Simulation summary

| Crystal | Case | Functional | Remark | Oxygen-17 quadrupolar coupling C_Q [MHz] |
|---|---|---|---|---|
| InGaZnO$_4$ in a low-density amorphous state at 4.75 g/cm³ | O atom (bonded to 2 In and 1 Ga; 3.45 Å from the defect) at an O vacancy (charge +2; the missing O was bonded to 3 In; nearest metals In at 2.2 Å, In at 2.3 Å, In at 2.6 Å, Ga at 3.3 Å and Zn at 3.7 Å) | LAK on r2SCAN geometries | such values missed their lab check; a learned potential made the glass; includes a lasting rearrangement of the glass | 3.74 |